Calculated properties

1. Nb-doped WS$_2$ (10^17 cm⁻³) grown at 900 °C with an anion share of 0: HSE06 defect energies in mass action (remark: an upper limit) base-10 logarithm of the compensating charge per cubic centimeter 12
2. Ge grown at 700 °C and doped with Ga to 10^19.7 cm⁻³: VASP (PBEsol with hybrid band edges) (remark: an upper limit) base-10 logarithm of the compensating charge per cubic centimeter 12
3. Ta-doped WSe$_2$ (10^19.9 cm⁻³) grown at 500 °C with an anion share of 0.6: HSE06 defect energies in mass action (remark: an upper limit) base-10 logarithm of the compensating charge per cubic centimeter 12